[GAM] La4Y4SnGe3O2 (Amm2) (remark: doubtful: it includes the strain energy of another functional's geometry): ΔH_f = -1.05 eV/atom
[SOGGA11] Ru5Ni2Pt (Cm) (remark: doubtful: it includes the strain energy of another functional's geometry): ΔH_f = 0.13 eV/atom
[OFR2] In1 La1 Mg1 Sr1 (F4̄3m, no. 216) (remark: doubtful: it includes the strain energy of another functional's geometry): ΔH_f = -0.33 eV/atom
[r²SCAN+rVV10] Ni6In2Sn3Sb (Pmm2) (remark: doubtful: it includes the strain energy of another functional's geometry): ΔH_f = -0.22 eV/atom
[PBEsol] Al3 Co1 Ni3 Pt1 (P4mm, no. 99): ΔH_f = -0.53 eV/atom
[r2SCAN] Ba1 Mn1 O6 Sr1 Zr1 (F4̄3m, no. 216) (remark: not the ground state): ΔH_f = -3.10 eV/atom
[PET-OMAD-S (machine-learned potential)] CaYAuGe (F-43m): ΔH_f = -0.78 eV/atom
[LDA] Cu2Hg4Al2TeSe7 (Pm) (remark: doubtful: it includes the strain energy of another functional's geometry): ΔH_f = -0.35 eV/atom
[PBEsol] benitoite-type BaSi₄O₉: ΔH_f = -2.94 eV/atom
[r2SCAN] Ba2 O4 V1 (I4/mmm, no. 139): ΔH_f = -3.00 eV/atom
[MACE-MPA-0 (machine-learned potential)] Zn5S3Se2 (Imm2): ΔH_f = -0.77 eV/atom
[r²SCAN+D3(BJ)] zirconium tetrachloride (P2/c, no. 13): ΔH_f = -2.14 eV/atom [measured: formation enthalpy -980.52 kJ/mol (polycrystal, 298.15 K, chlorination calorimetry)]
[MACE-MPA-0 (machine-learned potential)] C4 Ge1 Sn3 (P4̄3m, no. 215): ΔH_f = 0.67 eV/atom
[PBEsol] Ga2 Ge2 Y5 (Cm, no. 8): ΔH_f = -0.78 eV/atom
[MACE-MPA-0 (machine-learned potential)] Ca1 Pb2 S3 Sn1 Te1 (Pm, no. 6): ΔH_f = -0.83 eV/atom
[SCAN] Cd1 Cs1 F5 K1 Rb1 (Imm2, no. 44) (remark: doubtful: it includes the strain energy of another functional's geometry): ΔH_f = -2.80 eV/atom
[PBEsol] Pd4 Sn1 (Fdd2, no. 43): ΔH_f = -0.37 eV/atom
[r2SCAN] Al1 Pt6 Y2 (C2/m, no. 12): ΔH_f = -1.17 eV/atom
[PET-OMat-S (machine-learned potential)] Ag1 Sc5 Se8 (F4̄3m, no. 216): ΔH_f = -1.49 eV/atom
[r2SCAN] Li6 O8 Sb1 V1 (P2, no. 3): ΔH_f = -2.31 eV/atom
[MS1] Ca2 N3 Nb1 (C2/c, no. 15): ΔH_f = -1.21 eV/atom
[r2SCAN] B2AlIn5Sb4As4 (Imm2): ΔH_f = -0.03 eV/atom
[PBEsol] As1 In10 N2 P3 Sb4 (Pm, no. 6): ΔH_f = 0.08 eV/atom
[r2SCAN] La1 Mn2 N1 Si1 (Cmcm, no. 63) (remark: not the ground state; doubtful: it includes the strain energy of another functional's geometry): ΔH_f = -0.72 eV/atom